Calculated properties

Formula, Space group, Case, Method, Remark, Result
TlTaF6, Fm-3m, "(110) surface, 10.0 Å film", HSE, -, computed bandgap energy 5.86 eV
Mo₂W₂V₇, C2/m, "(100) slab, film thickness 5.4 Å", HSE, -, E_vac − EF 3.44 eV
Mo₅WTa₆, Immm, "(001) slab, film thickness 13.5 Å", GGA-PBEsol, -, surface energy per unit area 2.99 J m-2
Cd₂Mg₂SeTe₃, Amm2, -, r²SCAN, -, average distance from Mg to its 4 nearest neighbors 2.742 Å
Ti5GeSb2, I4/mcm, "(101) surface, 4.6 Å film", GGA-PBEsol, -, surface energy per unit area 1.54 J m-2
AlCuZr, P6̄2m, -, PET-OMat-S (machine-learned potential), without LO-TO splitting, top zone-centre optical mode 313 cm-1
AlPdSr₂, R3m, "(112̄0) slab, film thickness 13.1 Å", HSE03, doubtful: it includes the strain energy of another functional's geometry, surface energy per unit area 0.60 J m-2
Cu₅Ge, C2/m, "(100) slab, film thickness 11.4 Å", SG4, -, density of states N(E) averaged over approximately EF ± 0.2 eV 0.314 states/eV per atom
Zr2TiSn, P4/mmm, "neutral Ti-on-Sn antisite, 32-atom cell", r²SCAN, -, density of states N(E) averaged over approximately EF ± 0.4 eV 1.131 states/eV per atom
SnCuSbSe₃, P2₁/m, "(100) slab, film thickness 8.1 Å", PBEsol+U, doubtful: it includes the strain energy of another functional's geometry, surface energy per unit area 0.30 J m-2
Ti2TaMoCo8, Pmm2, -, r²SCAN, doubtful, cell length a 4.734 Å; unit cell dimension b 4.748 Å; c-axis length 6.691 Å
WTaN₂, P3m1, "(112̄0) slab, film thickness 6.0 Å", HSE03, doubtful: it includes the strain energy of another functional's geometry, surface energy per unit area 1.10 J m-2
InZnZr₂, I4/mmm, -, HSE, doubtful: it includes the strain energy of another functional's geometry, formation enthalpy -0.32 eV atom⁻¹
In2Sb2S3Te3, R3m, "Zn substituting for In (next to 6 S), 12.5% Zn", vdW-DF-cx, "doubtful: the k-mesh, or the interpolation on it, may be too coarse", computed largest Eg near the Fermi energy 0.228 eV
Zn₂Hg₂CdTe₅, I4̄m2, -, r²SCAN, -, effective mass of electrons 0.05 m₀
Pt₂GeBi, Pbcm, "(010) slab, film thickness 10.9 Å", r²SCAN, -, computed bandgap energy 0.00 eV